vacancy of Se beside a vacancy of Se across the layer in free-standing monolayer 2H-MoSe2
functional: rev-vdW-DF2
remark: not checked against measurements
binding energy (positive if they attract) (between neutral defects): 0.36 eV

pentatungsten trisilicide (W₅Si₃) in I4/mcm, tetragonal, Si on W's site paired with one W vacancy
functional: RPBE
remark: not checked against measurements
binding energy (positive if they attract) (W vacancy and Si on W's site): -0.47 eV

trimolybdenum silicide (Mo₃Si) in Pm3̄n, cubic, Mo-Si divacancy
functional: r2SCAN
remark: not checked against measurements
binding energy (positive if they attract) (Si vacancy and Mo vacancy): -0.14 eV

Y_W–V_S complex in free-standing monolayer 2H-WS₂
functional: r²SCAN+rVV10
remark: not checked against measurements
binding energy (positive if they attract) (between neutral defects): 0.64 eV